Calculated properties

Al<sub>2</sub>Pt (331) surface [#225], outer planes as cut: Pt/Al/Al/Pt at depths of 0.0/0.3/1.0/1.4 Å by optB88-vdW//rev-vdW-DF2 (remark: not checked against measurements) -> surface energy σ (at mid-range chemical potentials) 1.75 J/m²
HfSi (101) surface [#62], outer planes as cut: Si/Si/HfSi/Hf at depths of 0.0/0.8/1.2/2.3 Å, axes: 6.9 × 3.8 × 5.2 Å by r2SCAN+rVV10//rev-vdW-DF2 (remark: not checked against measurements) -> surface energy σ (at mid-range chemical potentials) 2.37 J/m²
freestanding (001)-oriented ZrO<sub>2</sub> thin film 6 cation layers thick, cut from the ferroelectric orthorhombic Pca2_1 phase, in-plane lattice biaxially strained by -1.5%, c is the polar axis, negative face decorated with H⁺ and positive face with OH⁻, each at 1 per 26 Å² by r2SCAN on r2SCAN+rVV10 geometries (remark: not checked against measurements) -> surface energy σ (mean of both faces, relative to the equally strained crystal and free H2O at 0 K) 1.24 J/m², energy relative to the bulk monoclinic (P21/c) phase without strain and free H2O at 0 K 412.0 meV per cation, bulk energy change from the unstrained monoclinic (P21/c) phase to the parent crystal at the slab's strain 79.1 meV per cation
CoSi (110) surface [#198], outer planes as cut: Si/Si/CoSi/Co at depths of 0.0/0.4/1.0/1.6 Å by r2SCAN+rVV10//rev-vdW-DF2 (remark: not checked against measurements) -> surface energy σ (at mid-range chemical potentials) 2.65 J/m²
Ta [#229], (9 9 -2) facet, unreconstructed (110) vicinal by RPBE on rescaled PBEsol geometries (remark: not checked against measurements) -> surface energy σ 2.37 J/m²
NiAl [Pm-3m], (201) surface, unreconstructed, vicinal to Al-ended (100), second lowest-energy edge termination in PBEsol at midway chemical potentials, whose least coordinated atom is Al with 6 neighbours, with 0.5 more Al atoms per period than the crystal and its terraces would have by r2SCAN+rVV10 on rescaled PBEsol geometries (remark: not checked against measurements) -> surface energy σ (chemical potentials midway between the pure elements' limits) 2.75 J/m²
Ni<sub>2</sub>Si (101) surface [#62], outer planes as cut: Ni/Ni/Ni/Si at depths of 0.0/0.3/0.4/0.7 Å, axes: 5.0 × 3.7 × 7.0 Å by r2SCAN+rVV10//rev-vdW-DF2 (remark: not checked against measurements) -> surface energy σ (at mid-range chemical potentials) 3.16 J/m²
IrSi [Pnma], (110) surface, outer planes as cut: Si/Si/Ir2/Si at depths of 0.0/0.4/0.9/1.4 Å, axes: 5.6 × 3.3 × 6.3 Å by rev-vdW-DF2 (remark: not checked against measurements) -> surface energy σ (at mid-range chemical potentials) 1.99 J/m², surface energy σ (Si-poor limit) 2.14 J/m², surface energy σ (Si-rich limit) 1.84 J/m²
Mo<sub>5</sub>Si<sub>3</sub> (110) surface [#140], outer planes as cut: Mo2/Mo2Si2/Mo2/Si at depths of 0.0/1.4/2.7/3.6 Å, axes: 9.7 × 9.7 × 4.9 Å by rev-vdW-DF2 (remark: not checked against measurements) -> surface energy σ (at mid-range chemical potentials) 3.27 J/m², surface energy σ (Si-poor limit) 3.24 J/m², surface energy σ (Si-rich limit) 3.30 J/m²
M-phase (P21/c) HfO<sub>2</sub> (011) film with 4 layers of metal ions and vacuum on both sides, no adsorbates by one-shot HSE06 on r2SCAN+rVV10 orbitals and geometries (remark: not checked against measurements) -> surface energy σ (mean of both faces) 1.54 J/m², excess energy over the monoclinic bulk crystal (space group P21/c) 896.4 meV per cation
t-Hf<sub>0.5</sub>Zr<sub>0.5</sub>O<sub>2</sub> (110) slab in vacuum (P42/nmc, 6 cation layers), hkl for a 3.6 × 3.6 × 5.2 Å cell, Hf/Zr planes alternating, 2 × (O → NH) per face per 26 Å² by r2SCAN on r2SCAN+rVV10 geometries (remark: not checked against measurements; it may have no barrier to the lower form; only metastable) -> surface energy σ (mean of both faces, relative to the crystal and free NH3 and H2O at 0 K) 3.05 J/m², E<sub>rel</sub> w.r.t. bulk monoclinic P21/c, NH<sub>3</sub>(g) and H<sub>2</sub>O(g) at 0 K 945.2 meV per cation, energy per O-to-NH exchange on the clean film by reaction with NH<sub>3</sub> and loss of H<sub>2</sub>O (products minus reactants) 0.922 eV
Cu (430) surface [#225], unreconstructed (110) vicinal by PBEsol (remark: not checked against measurements) -> surface energy σ 1.95 J/m² [measured: Cu (Fm-3m): mean surface energy 1.67 J/m²]
Mo<sub>3</sub>Si (100) surface [#223], outer planes as cut: Mo2Si/Mo/Mo2Si/Mo at depths of 0.0/1.2/2.4/3.7 Å by rev-vdW-DF2 (remark: not checked against measurements) -> surface energy σ (at mid-range chemical potentials) 2.60 J/m², surface energy σ (Si-poor limit) 2.63 J/m², surface energy σ (Si-rich limit) 2.57 J/m²
Al<sub>2</sub>Cu (211) surface [#140], outer planes as cut: Al/Al/Al/Al at depths of 0.0/0.3/0.4/0.7 Å, axes: 6.0 × 6.0 × 4.9 Å by r2SCAN+rVV10//rev-vdW-DF2 (remark: not checked against measurements; in this method the crystal is unstable against its neighbouring phases) -> surface energy σ (at mid-range chemical potentials) 1.28 J/m²
free-standing wurtzite (P6_3mc) GaN(10-10) slab with 6 cation layers, in-plane cell optimized, areas taken as A<sub>0</sub> (as cut), no surface passivation by LDA on r2SCAN+rVV10 geometries (remark: not checked against measurements) -> surface energy σ (mean of both faces) 1.93 J/m², energy above the bulk wurtzite phase (P63mc) 332.4 meV per cation, abs. face-to-face vacuum-level offset 0.00 eV
a free-standing (0001) film of 8 cation layers cut from α (corundum, R-3c) Al2O3, indexed on a 4.8 × 4.8 × 13.0 Å cell, with 1 × (O replaced by 2 Cl) on each face per 20 Å² cell by r2SCAN on r2SCAN+rVV10 geometries (remark: not checked against measurements) -> surface energy σ (mean of both faces, relative to the crystal and free HCl and H2O at 0 K) 1.61 J/m², energy relative to the bulk α (corundum, R-3c) phase and free HCl and H2O at 0 K 245.9 meV per cation, reaction energy ΔE<sub>r</sub> of the pristine film with HCl, releasing H<sub>2</sub>O, per O replaced by 2 Cl (negative if favourable) -0.371 eV, abs. face-to-face vacuum-level offset 0.00 eV
a free-standing (10-10) film of 6 cation layers cut from wurtzite (P63mc) ZnO, 2×1 cell, bare by r2SCAN+rVV10 (remark: not checked against measurements) -> surface energy σ (mean of both faces) 1.29 J/m², energy above the bulk wurtzite phase (P63mc) 225.9 meV per cation, abs. face-to-face vacuum-level offset 0.01 eV
RuSi (110) surface [#221] by rev-vdW-DF2 (remark: not checked against measurements) -> surface energy σ 1.86 J/m²
unsupported (001) nanosheet of 10 cation layers taken from the Pbcn polymorph of TiO<sub>2</sub> (isostructural with α-PbO<sub>2</sub>), indexed with a = 4.5 Å, b = 5.5 Å, c = 4.9 Å, no adsorbates by one-shot HSE06 on r2SCAN+rVV10 orbitals and geometries (remark: not checked against measurements) -> surface energy σ (mean of both faces) 1.17 J/m²
Al<sub>5</sub>W (10-10) surface [#182], outer planes as cut: Al4/Al3W/Al3W/Al4 at depths of 0.0/1.4/2.8/4.2 Å by RPBE//rev-vdW-DF2 (remark: not checked against measurements) -> surface energy σ (at mid-range chemical potentials) 1.29 J/m²
TiN [Fm-3m], (223) surface, unreconstructed, vicinal to N-ended (111), second lowest-energy edge termination in PBEsol at midway chemical potentials, whose least coordinated atom is Ti with 3 neighbours, with 1.3 fewer N atoms per period than the crystal and its terraces would have by PBEsol (remark: not checked against measurements) -> surface energy σ (chemical potentials midway between the pure elements' limits) 3.38 J/m²
AlRu [#221], (5 5 -1) facet, unreconstructed vicinal with (110) terraces, minimum-energy edge termination in PBEsol with chemical potentials halfway between their limits, least coordinated site 7-coordinate Al, 0.5 extra Al per repeat compared with bulk and terraces by RPBE on rescaled PBEsol geometries (remark: not checked against measurements) -> surface energy σ (chemical potentials midway between the pure elements' limits) 2.09 J/m²
Si<sub>2</sub>V (10-10) surface [#180], outer planes as cut: Si2/Si/V2/Si at depths of 0.0/0.6/1.3/2.0 Å by optB88-vdW//rev-vdW-DF2 (remark: not checked against measurements) -> surface energy σ (at mid-range chemical potentials) 2.03 J/m²
NiSi2, (112) surface, fluorite structure, unreconstructed, terrace ending in a whole Si-Ni-Si layer, vicinal to (111), second lowest-energy edge termination in PBEsol at midway chemical potentials, whose least coordinated atom is Si with 5 neighbours, with 1 more Si atom per period than the crystal and its terraces would have by r2SCAN+rVV10 on rescaled PBEsol geometries (remark: not checked against measurements) -> surface energy σ (chemical potentials midway between the pure elements' limits) 1.76 J/m²
NiSi (201) surface [#62], outer planes as cut: Si/Ni/Si/Ni at depths of 0.0/0.4/0.5/0.6 Å, axes: 5.2 × 3.4 × 5.6 Å by r2SCAN+rVV10//rev-vdW-DF2 (remark: not checked against measurements) -> surface energy σ 2.63 J/m²
7-cation-layer free-standing (100) slab of NaCl-type MgO (Fm-3m), uncovered surfaces, 3×3 periodic cell by PBEsol on r2SCAN+rVV10 geometries (remark: not checked against measurements) -> surface energy σ (mean of both faces) 1.00 J/m², energy relative to the bulk rock salt (Fm-3m) phase 155.9 meV per cation, abs. face-to-face vacuum-level offset 0.00 eV
unsupported (110) nanosheet of 4 cation layers taken from the Pbcn polymorph of GeO<sub>2</sub> (isostructural with α-PbO<sub>2</sub>), indexed with a = 4.3 Å, b = 5.3 Å, c = 4.8 Å, no adsorbates by one-shot HSE06 on r2SCAN+rVV10 orbitals and geometries (remark: not checked against measurements) -> surface energy σ (mean of both faces) 1.29 J/m², energy relative to bulk rutile (P42/mnm) 444.8 meV per cation, energy of the parent bulk crystal relative to bulk rutile (P42/mnm) 115 meV per cation
Al<sub>3</sub>Ti (103) surface [#139], outer planes as cut: Al/Ti/Al/Al at depths of 0.0/0.6/1.1/1.7 Å, axes: 3.8 × 3.8 × 8.6 Å by rev-vdW-DF2 (remark: not checked against measurements) -> surface energy σ (at mid-range chemical potentials) 2.35 J/m², surface energy σ (Al-poor limit) 2.31 J/m², surface energy σ (Al-rich limit) 2.39 J/m²
free-standing β-Ga<sub>2</sub>O<sub>3</sub> (-201) slab (C2/m phase) with 6 cation layers, indexed on a 12.2 × 3.0 × 5.8 Å cell, 2×1 cell, with 2 × (O replaced by 2 F) on each face per 45 Å² cell by one-shot HSE06 on r2SCAN+rVV10 orbitals and geometries (remark: not checked against measurements) -> surface energy σ (mean of both faces, relative to the crystal and free HF and H2O at 0 K) -0.24 J/m², energy relative to the bulk β (C2/m) phase and free HF and H2O at 0 K -55.9 meV per cation, reaction energy ΔE<sub>r</sub> of the pristine film with HF, releasing H<sub>2</sub>O, per O replaced by 2 F (negative if favourable) -1.660 eV, IE shift vs. bare film (from bulk E<sub>v</sub>, avg. of both faces) 0.19 eV
Si<sub>2</sub>W (101) surface [#139], outer planes as cut: Si/Si/W/Si at depths of 0.0/1.0/2.0/3.0 Å, axes: 3.2 × 3.2 × 7.9 Å by optB88-vdW//rev-vdW-DF2 (remark: not checked against measurements) -> surface energy σ (at mid-range chemical potentials) 2.52 J/m²